formula  space group  case  functional  remark  E_ads of CO (HSE06+D4) [eV]
tetragonal AlAgGeS₄ (100) surface  I4̄, no. 82  slab: large  the study of adsorption in HSE06+D4 (starting from r2SCAN's structures)  -  -0.77
YAgHfSe4  P4122  (110) surface, slab: large  the study of adsorption in HSE06+D4 (starting from r2SCAN's structures)  -  -0.77
monoclinic Al₅MnAg₈K₂F₂₈ (010) surface  P2, no. 3  -  the study of adsorption in HSE06+D4 (starting from r2SCAN+rVV10's structures)  on one of two sides that nearly tie  -0.87
orthorhombic Sn₄Sr₂Ba₃O₁₃ (100) surface  Cmcm, no. 63  slab: large  the study of adsorption in HSE06+D4 (starting from r2SCAN+rVV10's structures)  -  -0.83
Nd3NS3  Pnma  (100) surface  the study of adsorption in HSE06+D4 (starting from r2SCAN's structures)  -  -0.44
Li8Th3ZrTe12  C2  (26-1) surface, slab: large  the study of adsorption in HSE06+D4 (starting from r2SCAN's structures)  on one of two sides that nearly tie  -0.72
triclinic Os₂Ni₃₇O₄₀ (001) surface  P1̄, no. 2  -  the study of adsorption in HSE06+D4 (starting from r2SCAN's structures)  -  -3.48
monoclinic rhenium(III) iodide (ReI₃)  C2/m, no. 12  (111̄) facet  the study of adsorption in HSE06+D4 (starting from r2SCAN+rVV10's structures)  -  -0.57
NaAgNi2V2O8  P21/m  (10-1) surface  the study of adsorption in HSE06+D4 (starting from r2SCAN+rVV10's structures)  -  -0.74
Ce2ThO6  Immm  (110) surface  the study of adsorption in HSE06+D4 (starting from r2SCAN's structures)  -  -0.33
triclinic Hf₃In₃CuNa₂S₁₂ (001) surface  P1̄, no. 2  slab: large  the study of adsorption in HSE06+D4 (starting from r2SCAN+rVV10's structures)  -  -0.96
trigonal In₂Nb₃C₂ (0001) surface  P3̄m1, no. 164  -  the study of adsorption in HSE06+D4 (starting from r2SCAN's structures)  -  -0.27
orthorhombic Cu₂YLaO₂Se₂ (112) surface  Pmma, no. 51  slab: large  the study of adsorption in HSE06+D4 (starting from r2SCAN's structures)  -  -0.60
monoclinic Sn₂Mg₂AsP₃ (100) surface  C2, no. 5  -  the study of adsorption in HSE06+D4 (starting from r2SCAN+rVV10's structures)  -  -0.50
HfPtSn  F-43m  (110) surface, slab: large  the study of adsorption in HSE06+D4 (starting from r2SCAN+rVV10's structures)  -  -1.77
tetragonal Pd₂SiSe₄ (110) surface  I422, no. 97  slab: large  the study of adsorption in HSE06+D4 (starting from r2SCAN's structures)  -  -1.27
orthorhombic ZrPr₂S₅ (011) surface  Pnma, no. 62  -  the study of adsorption in HSE06+D4 (starting from r2SCAN+rVV10's structures)  -  -0.51
AgMnVO4  Pnma  (101) surface, slab: large  the study of adsorption in HSE06+D4 (starting from r2SCAN's structures)  -  -0.79
orthorhombic SnPtS (010) surface  Pca2₁, no. 29  slab: large  the study of adsorption in HSE06+D4 (starting from r2SCAN+rVV10's structures)  -  -1.16
orthorhombic silver(I) molybdate (Ag₂MoO₄)  Pnnm, no. 58  (001) facet  the study of adsorption in HSE06+D4 (starting from r2SCAN+rVV10's structures)  -  -0.53
rhombohedral HfNa₂Te₃ (21̄1̄3) surface  R3̄, no. 148  -  the study of adsorption in HSE06+D4 (starting from r2SCAN+rVV10's structures)  -  -0.82
monoclinic TiHfMg₂N₄ (201̄) surface  C2/c, no. 15  -  the study of adsorption in HSE06+D4 (starting from r2SCAN+rVV10's structures)  -  -0.93
Li2PaCl6  P-31c  (0001) surface, slab: large  the study of adsorption in HSE06+D4 (starting from r2SCAN+rVV10's structures)  -  -0.17
orthorhombic barium orthoplumbate (Ba₂PbO₄)  Cmce, no. 64  (010) facet, slab: large  the study of adsorption in HSE06+D4 (starting from r2SCAN's structures)  -  -0.88
tetragonal HfScAgSe₄ (110) surface  P4₁22, no. 91  slab: large  the study of adsorption in HSE06+D4 (starting from r2SCAN's structures)  -  -0.81
trigonal ThLi₂I₆ (101̄0) surface  P3̄1c, no. 163  slab: large  the study of adsorption in HSE06+D4 (starting from r2SCAN+rVV10's structures)  -  -0.37
CuZn2GaS4  I-42m  (101) surface, slab: large  the study of adsorption in HSE06+D4 (starting from r2SCAN's structures)  -  -0.80
orthorhombic nickel sulphate (NiSO₄)  Cmcm, no. 63  (011) facet, slab: large  the study of adsorption in HSE06+D4 (starting from r2SCAN's structures)  -  -0.85
monoclinic SnZrCa₂N₄ (121) surface  P2/c, no. 13  slab: large  the study of adsorption in HSE06+D4 (starting from r2SCAN+D3's structures)  -  -1.91
monoclinic PtAlGeIrTe₂ (100) surface  P2₁/c, no. 14  slab: large  the study of adsorption in HSE06+D4 (starting from r2SCAN+D4's structures)  -  -1.19
orthorhombic Sn₃Pt₂PdS₃ (010) surface  Pca2₁, no. 29  slab: large  the study of adsorption in HSE06+D4 (starting from r2SCAN+rVV10's structures)  -  -0.85
cubic RhSbS (100) surface  P2₁3, no. 198  slab: large  the study of adsorption in HSE06+D4 (starting from r2SCAN+rVV10's structures)  -  -1.88